[B3LYP-D4/C-PCM with 12 explicit outer waters] [Zn(C6H4O2)(H2O)4](aq), octahedral, singlet, ligand bound by 2 phenolic O; ligand, in any protonation state: catecholate: mean bond length from Zn to the ligand's phenolic O = 2.055 Å, average Zn–OH₂ bond length = 2.184 angstrom, number of hydrogen bonds donated to outer-sphere water molecules = 7, number of hydrogen bonds accepted from outer-sphere water molecules = 6
[B3LYP-D4/C-PCM with 12 explicit outer waters] aqueous [Zn(C6H4O2)2(H2O)]²⁻, trigonal bipyramidal, singlet, ligand bound by 4 phenolic O; ligand, in any protonation state: catecholate: mean bond length from Zn to the ligand's phenolic O = 2.055 Å, average Zn–OH₂ bond length = 2.131 angstrom, number of hydrogen bonds donated to outer-sphere water molecules = 2, number of hydrogen bonds accepted from outer-sphere water molecules = 8